Simulation summary

formula; symmetry; case; method; remark; result; lab value
CaBa2B2Se4S2; No. 2; -; DFT (PBEsol); -; "aggregate compressional wave velocity VP 3.729 km s⁻¹; polycrystalline shear wave velocity 1.886 km s⁻¹; ΘD (elastic) 214.3 K"; -
CdMnSn; P4/nmm; -; hybrid DFT (HSE06); not the ground state; "DOS near EF (about ±0.4 eV) 0.405 states/eV per atom; max. atomic spin moment ms 4.355 Bohr magnetons"; -
Mo4C3; No. 160; -; hybrid DFT (HSE06); doubtful: it includes the strain energy of another functional's geometry; formation energy 0.03 eV atom⁻¹; -
TeAsBr; No. 186; -; r2SCAN+D3(BJ); without LO-TO splitting; highest optical phonon frequency at Γ 243 cm^-1; -
Sr2Bi2O7; Imma; -; DFT (r2SCAN); doubtful; hole effective mass mh* harmonically averaged over directions 1.985 mₑ; -
Ca3SrNb2O9; P-3m1; -; DFT (r2SCAN); -; formation energy -3.04 eV atom⁻¹; -
VTaGe; No. 69; -; PET-MAD-S 1.6 (machine-learned potential); -; incompressibility 173 GPa; -
Al2Ga4P3As3; No. 115; +3% uniaxial deformation along [100]; DFT (r2SCAN); -; computed band gap Eg 1.47 eV; -
Ag4Si; No. 229; -; DFT (PBEsol); -; average volume per atom 19.3 Å³ per atom; -
Ga5AuZr3; No. 189; -; DFT (r2SCAN); -; DOS near EF (about ±0.2 eV) 0.767 states/eV per atom; -
CdMgSeS; No. 7; -; PET-OMat-S+D3(BJ) (machine-learned potential); -; "isotropic shear modulus μ (Hill approximation) 15.03 GPa; VRH-averaged elastic modulus E 40.54 GPa; frequency of the highest optical mode at Γ in the computed cell 343.8 cm^-1; mixing energy relative to MgCdSe2 and MgCdS2 in the Pc structure 24.58 meV/atom; Poisson's ratio (Voigt–Reuss–Hill average) 0.348; aggregate compressional wave velocity VP 3.913 km s⁻¹"; -
Ir3Mg; No. 44; pressurized to 3 GPa; SCAN; -; "DOS near EF (about ±0.2 eV) 0.398 states/eV per atom; Fermi velocity averaged over the Fermi surface 6.109 10⁵ m/s"; -
ScAuTe2; No. 122; -; DFT (PBEsol); -; computed band gap Eg 0.94 eV; -
Pb3O4; No. 55; -; DFT (r2SCAN); -; min. optical phonon freq. at Γ (imag. as negative) 31.55 cm^-1; -
monoclinic WZnO4; -; -2% uniaxial deformation along [010]; MACE-MPA-0+D3(BJ) (machine-learned potential); without LO-TO splitting; highest optical phonon frequency at Γ 858 cm^-1; "unstrained WZnO4 (wolframite, P2/c): highest zone-centre phonon = 906.9 cm⁻¹ (highest Raman-active mode (Ag); infrared modes not listed, Raman spectroscopy)"
NbW2Ta; No. 71; -; DFT (r2SCAN); -; average volume per atom 16.8 Å³ per atom; -
Tl3CuP2Te2; No. 115; -; HISS; -; computed band gap Eg 0.00 eV; -
SiGe7; No. 121; -; DFT (PBEsol); -; average volume per atom 22.4 Å³ per atom; -
Al2PAsO8; Cmmm; -; DFT (LDA); -; hole effective mass mh* harmonically averaged over directions 1.295 mₑ; -
CaMg2Se3; Immm; on the lattice of CaMg2S3; hybrid DFT (HSE06); -; computed band gap Eg 3.21 eV; -
Sn2InTi6; No. 189; -; DFT (PBEsol); -; incompressibility 117 GPa; -
Pt2Mo-type VNi2; Immm; +3% uniaxial strain along [001]; DFT (PBEsol); without LO-TO splitting; highest optical phonon frequency at Γ 274 cm^-1; -
AlMn2B2 MAB phase; -; -; DFT (PBEsol); -; magnetic moment per atom 0.13 μ_B/atom; -
Ga2In2PAs3; No. 160; -; Hartree-Fock; -; average volume per atom 25.9 Å³ per atom; -
GaIn3Te2Se2; No. 160; [1-100]–[11-20] shear strain: +0.75%; r2SCAN+D3(BJ); without LO-TO splitting; highest optical phonon frequency at Γ 244 cm^-1; -
Sc4N2O3; No. 12; -; DFT (r2SCAN); -; "mean clamped-ion dielectric constant 5.400; orientationally averaged refractive index in the long-wavelength limit 2.324"; -
Pt2BaAs; No. 122; pressurized to 1 GPa; PET-OMat-S (machine-learned potential); -; average volume per atom 28.1 Å³ per atom; -
Sn3C2Si3; No. 156; -; DFT (PBEsol); without LO-TO splitting; highest optical phonon frequency at Γ 804 cm^-1; -
Ca2N2S; No. 15; -0.8% uniaxial deformation along [010]; DFT (r2SCAN); -; average volume per atom 17.3 Å³ per atom; -
SnAl4As2Se; No. 121; -; PET-MAD-S 1.6 (machine-learned potential); -; "second-order elastic constant C44 43.94 GPa; frequency of the highest optical mode at Γ in the computed cell 367.6 cm^-1; Poisson's ratio (Voigt–Reuss–Hill average) 0.262; aggregate compressional wave velocity VP 5.242 km s⁻¹; polycrystalline shear wave velocity 2.979 km s⁻¹; ΘD (elastic) 338.4 K"; -
Al2Ru; No. 70; -2% equibiaxial strain in (001); DFT (PBEsol); -; min. optical phonon freq. at Γ (imag. as negative) 138.5 cm^-1; -
CoBr3; No. 12; -; rVV10; without LO-TO splitting; highest optical phonon frequency at Γ 276 cm^-1; -